{"compound": "Zr3TiO8", "space_group": "I-42m", "system": "+0.75% biaxial strain in the (001) plane", "method": "PBE", "remark": "doubtful", "average electron effective mass [m_e]": 2.64}
{"compound": "K4CuAgP2", "space_group": "C2/m, monoclinic", "system": "+0.5% biaxial strain in the (100) plane", "method": "PBEsol", "average electron effective mass [m_e]": 0.38}
{"compound": "WMoSTe3", "space_group": "P3m1, trigonal", "system": "+2% uniaxial strain along [11-20]", "method": "LDA", "remark": "doubtful: the gap is so narrow that the bands may be inverted", "average electron effective mass [m_e]": 0.57}
{"compound": "InSbSe2Te", "space_group": "R3m, rhombohedral", "method": "LAK", "remark": "doubtful", "average electron effective mass [m_e]": 0.24}
{"compound": "KSn2Cl5", "space_group": "I4/mcm, tetragonal", "system": "at 2 GPa", "method": "LDA", "average electron effective mass [m_e]": 0.41}
{"compound": "InAlN2", "space_group": "P3m1, trigonal", "system": "+3% uniaxial strain along [0001], other dimensions held", "method": "PBEsol", "average electron effective mass [m_e]": 0.11}
{"compound": "Ga3AlN4", "space_group": "Pm, monoclinic", "system": "-3% biaxial strain in the (001) plane", "method": "PBE+D3", "average electron effective mass [m_e]": 0.22}
{"compound": "SnSiC2", "space_group": "P3m1, trigonal", "system": "P3m1 order with 38% unlike pairs", "method": "PBE+D3", "average electron effective mass [m_e]": 0.40}